- aqueous cleavage of the Si-Sb bond of Si(OH)3-SbH2 (a cluster model of antimony-doped silicon) by HF, microsolvated by 3 extra waters, 1 mol/L etchant, associative route: ωB97M-V/SMD//B3LYP-D4 (remark: this method missed its lab check) electronic energy change from the isolated reactants to the product complex -136.9 kJ/mol
- cleavage of the Si–O bond in Si(OH)F₂-OH by aqueous H₂PO₄⁻, microsolvated by 3 extra waters, 1 mol/L etchant, associative route: ωB97M-V/SMD//B3LYP-D4 (remark: this method missed its lab check) electronic energy change from the isolated reactants to the product complex -51.0 kJ/mol
- acid-mediated (H₃O⁺) hydrolytic scission of the Si–O bond in aqueous Si(OH)₃-OGa(OH)₂(H₂O) (a molecular model of gallium silicate), microsolvated by 3 extra waters, 1 mol/L etchant, associative route: ωB97M-V/SMD//B3LYP-D4 (remark: this method missed its lab check; includes the metal's uptake of water; the metal may hold too few waters; forms with a further bridge, which can be much lower, were left out) electronic energy change from the isolated reactants to the product complex -78.4 kJ/mol
- Si–Ge oxidation reaction between HO₂⁻ and the Si(OH)₃–Ge(SiH₃)₃ molecular cluster model of SiGe in aqueous solution, reactants plus 3 explicit H2O, etchant conc. 1 M, multistep oxidative route: ωB97M-V/SMD//B3LYP-D4 (remark: this method missed its lab check) electronic energy change from the isolated reactants to the product complex -522.2 kJ/mol
- cleavage of the Ti–O bond by aqueous HF₂⁻ in the Ti(OH)₃-OTi(OH)₃ cluster model of TiO₂, 1 supplementary explicit water, [etchant] 1 mol/L, the new group coordinating to the metal as the first step: ωB97M-V/SMD//B3LYP-D4 (remark: this method missed its lab check; includes the metal's uptake of water; the metal may hold too few waters; with so few waters the separated reactants lie too high, so the etchant seems too reactive; forms with a further bridge, which can be much lower, were left out) electronic energy change from the isolated reactants to the product complex -112.8 kJ/mol
- HF attack on cluster-modeled low-k organosilicate (Si(CH₃)(OH)₂-OSiH₃) in water with Si-O bond rupture, microsolvated by 4 extra waters, 1 mol/L etchant, associative route: ωB97M-V/SMD//B3LYP-D4 (remark: this method missed its lab check) electronic energy change from the isolated reactants to the product complex -57.5 kJ/mol
- cleavage of the Si–N bond of the silicon nitride cluster model Si(NH₂)₂(OH)-NHSiH₃ by H₃PO₄ in aqueous solution, microsolvated by 6 extra waters, 1 mol/L etchant, associative route: ωB97M-V/SMD//B3LYP-D4 (remark: this method missed its lab check) electronic energy change from the isolated reactants to the product complex -181.5 kJ/mol
- rupture of the Ga–O linkage of Ga(OH)₂(H₂O)–OSi(OH)₃ (a molecular model of gallium silicate) on reaction with HF in water, 3 additional explicit water molecules, 1 M etchant, pathway in which the metal first binds the incoming group: ωB97M-V/SMD//B3LYP-D4 (remark: this method missed its lab check; includes the metal's uptake of water; the metal may hold too few waters; forms with a further bridge, which can be much lower, were left out) electronic energy change from the isolated reactants to the product complex -90.2 kJ/mol